Simulation summary

Crystal	Space group	System	Method	e²qQ/h for ⁶⁹Ga [MHz]	Atomic spin population (Voronoi partitioning) [electrons]
wurtzite gallium mononitride	P6_3mc	nitrogen–gallium divacancy, charge +1, spin 1/2, about C1 symmetry, nucleus: Ga with 4 N at 1.94 to 1.95 Å, 3.5 Å from the atom with the most spin	r2SCAN on HSE06 geometries	-2.29	-0.002